{"formula": "a Si dangling bond (backed by three C) near the interface of SiO2 on 4H-SiC(1-100)", "case": "0.3 Å into the 4H-SiC from interface 2, total charge 0, reaction: Si• + H2 → Si-H + H", "xc": "RPBE", "remark": "one path at one site in one model; the same calculation in HSE06 missed its lab check", "ΔEIS vs. DB⁰ + H₂(g) [eV]": 0.41, "reaction energy for infinitely separated reactants and products [eV]": 1.03}
{"formula": "rock-salt TiC", "sg": "Fm-3m", "case": "In on Ti's site", "xc": "RPBE", "remark": "not checked against measurements", "elastic dipole P, with Pij = P δij (positive for expansion of the host) [eV]": 11.8}